Cu1 In4 Mn1 S8 [R3m] by HSE06 -> calculated VBM–CBM gap 0.00 eV
CuRhSnS4 [Imma] by HSE06 -> calculated VBM–CBM gap 1.56 eV
Cr1 Mn2 Te6 V1 [R3] by r²SCAN+rVV10 -> calculated VBM–CBM gap 0.00 eV
Fr3 H5 Zn1 [I4/mcm] by HSE06 -> calculated VBM–CBM gap 3.33 eV